Calculated properties

Calculations on CH₃ on silicon-terminated tetragonal MoSi₂(112) with a pre-existing CO coverage of 9.7 per nm² (A = 1.24 nm²) with rev-vdW-DF2 (remark: the surface itself rearranges; the layer rearranges into a higher form than its reference, and a lower one may exist; an adsorbed state may be short-lived; the layer has a lower arrangement that the search missed; may include a further rebuilding of the surface) yield a shortest bond from adsorbate C to surface Si of 1.90 Å and a C-H bond length within the adsorbate of 1.10 Å.
Calculations on CH adsorbed on Cl-precovered (3.9 nm⁻²) Si-terminated NbSi₂(10-12) (A = 1.53 nm²) with rev-vdW-DF2 yield a shortest bond from adsorbate C to surface Si of 1.83 Å, a shortest bond from adsorbate C to surface Nb of 2.34 Å and a C-H bond length within the adsorbate of 1.09 Å.
Calculations on the CH₃CH(CH₃)NCC adsorbate on the Co/Si-terminated CoSi₂(110) facet with rev-vdW-DF2 yield a shortest bond from adsorbate C to surface Si of 1.87 Å, a shortest bond from adsorbate N to surface Si of 1.79 Å, a shortest bond from adsorbate N to surface Co of 2.12 Å, a longest C-C bond length within the adsorbate of 1.53 Å and a longest C-N bond length within the adsorbate of 1.50 Å.
Calculations on Si-terminated HfSi(210) (lattice constants b < c < a) with adsorbed CH₂OH with rev-vdW-DF2 yield a shortest bond from adsorbate C to surface Si of 1.97 Å, a shortest bond from adsorbate O to surface Hf of 2.23 Å, a C-H bond length within the adsorbate of 1.10 Å, a C-O bond length within the adsorbate of 1.48 Å and a O-H bond length within the adsorbate of 0.97 Å.
Calculations on CH₃CHCH₂ on Si-terminated Mo₅Si₃(110) with rev-vdW-DF2 yield a shortest bond from adsorbate C to surface Si of 1.92 Å, a C-H bond length within the adsorbate of 1.10 Å and a longest C-C bond length within the adsorbate of 1.55 Å.
With rev-vdW-DF2, we obtain for Ru/Si-terminated CsCl-type RuSi(110) precovered with 14.4 Si per nm², with CHC adsorbed (A = 0.97 nm²) (remark: an adsorbed state may be short-lived) a shortest bond from adsorbate C to surface Si of 1.84 Å, a C-C bond length within the adsorbate of 1.51 Å and a C-H bond length within the adsorbate of 1.10 Å.